| crystal | space group | system | method | remark | result |
|---|---|---|---|---|---|
| KNaLaNbO5 | P4/nmm | K vacancy | r2SCAN with HSE06 band edges | further charges may be stable | PL band width W(300 K) for electron capture by the 0 state 0.78 eV |
| GaS6Y3 | No. 36 | Ga_{Y}, on the 8b lattice site at 0.18, 0.4, 0.09 | r2SCAN with HSE06 band edges | - | spectral width of the emission at T = 300 K (h⁺ capture, initial q = -1) 0.45 eV |
| B1 MgO | - | Fe_{i} | HSE06 | further charges may be stable | spectral width of the emission at T = 300 K (h⁺ capture, initial q = +1) 0.79 eV |
| β-O7Si2Y2 | - | F_{O}, 4i site at (0.38, 0, 0.71) | r2SCAN with HSE06 band edges | - | spectral width of the emission at T = 300 K (h⁺ capture, initial q = -1) 0.77 eV |
| Ba6Sc2Al4O15 | P2/c | N on O's site, site 2e at 0 0.72 0.25 | r2SCAN with HSE06 band edges | further charges may be stable | PL band width W(300 K) for electron capture by the 0 state 0.65 eV |
| Mg2P2Se6 | No. 148 | Cl_{Se} | r2SCAN+rVV10 with HSE06 band edges | - | PL band width W(300 K) for electron capture by the 0 state 0.47 eV |
| B-O5Ta2 | - | C_{Ta} | r2SCAN with HSE06 band edges | - | PL band width W(300 K) for electron capture by the 0 state 0.76 eV |
| double perovskite Ba2O6SbSc | - | Ba_{Sc} | r2SCAN with HSE06 band edges | further charges may be stable | PL band width W(300 K) for electron capture by the 0 state 0.77 eV |
| rhombohedral AlF3 | - | Cl_{F} | r2SCAN with HSE06 band edges | - | PL band width W(300 K) for electron capture by the +1 state 0.85 eV |
| YScO3 | Ibca | Mg on Y's site, site 8e at 0 0.25 0.04 | DD-RSH-CAM | - | PL band width W(300 K) for electron capture by the 0 state 0.79 eV |
| CHf2N4 | No. 164 | Ni_{Hf} | r2SCAN with HSE06 band edges | - | PL band width W(300 K) for electron capture by the -1 state 0.50 eV |
| scheelite-type GeO4Zr | - | F_{O} | r2SCAN with HSE06 band edges | - | spectral width of the emission at T = 300 K (h⁺ capture, initial q = -1) 0.75 eV |
| CdZnSe2 | P-4m2 | interstitial Se | r2SCAN+rVV10 with HSE06 band edges | - | PL band width W(300 K) for electron capture by the +1 state 0.27 eV |
| PtS2 | No. 166 | F_{S} | r2SCAN+rVV10 with HSE06 band edges | - | spectral width of the emission at T = 300 K (h⁺ capture, initial q = 0) 0.20 eV |
| BPS4 | No. 23 | Ge_{B} | r2SCAN+rVV10 with HSE06 band edges | - | spectral width of the emission at T = 300 K (h⁺ capture, initial q = 0) 0.38 eV |
| ε-Ag2O11V4 | - | v_{O}, 4i site at (0.18, 0, 0.02) | r2SCAN with HSE06 band edges | further charges may be stable | spectral width of the emission at T = 300 K (h⁺ capture, initial q = +1) 0.46 eV |